Simulation summary

Calculations on H2O* on rutile TiO2(110) fluorinated with 5.2 on-top and 5.2 bridging F per nm² (associative (non-dissociative) adsorption at 0.87 nm⁻²) with RPA+rSE@PBEsol//r2SCAN+rVV10 (remark: not checked against measurements; depends on the slab's thickness; the surface is metastable, as it has a lower form) yield an adsorbate binding energy E_b (more negative = stronger binding) of -0.52 eV.